HSE06 gives hexagonal TaZn3 (10-11) (P6_3/mmc) (thickness t = 9.4 Å) (remark: doubtful: it includes the strain energy of another functional's geometry) a surface formation energy of 2.3 J m-2.
PBEsol gives the (001) surface of Nb6Mo5Ge (Immm) (20.3 Å film) a surface formation energy of 3.0 J m-2.
PBEsol+U gives tetragonal VNbO4 (001) (I4_1/a) (thickness t = 12.6 Å) (remark: doubtful: it includes the strain energy of another functional's geometry) a surface formation energy of 0.6 J m-2.
MACE-MPA-0 (machine-learned potential) predicts that tetragonal MgCo5Ga4 (101) (P4/mmm) (thickness t = 11.2 Å) has a surface formation energy of 2.0 J m-2.
SevenNet-0 (machine-learned potential) predicts that the (110) surface of Ti5Ni3 (P4/mmm) (8.4 Å film) has a surface formation energy of 1.6 J m-2.
BLYP predicts that the (11-20) facet of hexagonal lead(II) selenide (PbSe) (P6_3/mmc) (thickness t = 4.2 Å) (remark: doubtful: it includes the strain energy of another functional's geometry) has a surface formation energy of 0.1 J m-2.
r²SCAN predicts that the (010) surface of Ga2Ti2O7 (P21/c) (14.7 Å film) has a surface formation energy of 1.1 J m-2.
r²SCAN predicts that the (010) surface of PdCo3SiGe3 (Cm) (7.1 Å film) has a surface formation energy of 1.4 J m-2.